Simulation summary

formula & system & functional & remark & result \\
\hline
a 2-atom Co cluster on bare GaN(10-10) & lowest form found, unreacted with the surface & HSE06+D3(BJ)//r2SCAN+rVV10 & the same calculation in r2SCAN+rVV10 missed its lab check; the intact adatom is only metastable & binding energy per atom against isolated adatoms (positive if bound) 0.03 eV; energy to detach one atom as an isolated adatom 0.05 eV \\
reaction Ru(acac)2(CO)2* → Ru(acac)(CO)2* + acac* on Al-terminated RuAl(100) precovered with 22.3 Ru per nm² & 1.61 nm² cell, acac: acetylacetonate & RPBE//rev-vdW-DF2 & the program warned about an electronic state; the search may have missed a lower arrangement of the layer; DFT didn't follow the whole path & activation barrier from the adsorbed reactant 0.53 eV; energy of the transition state relative to the gas-phase reactant -1.18 eV \\